Simulation summary

According to GGA-PBEsol, tetragonal In3O4Br (space group P4/mmm) (16 GPa) has a V/N of 13 A^3/atom.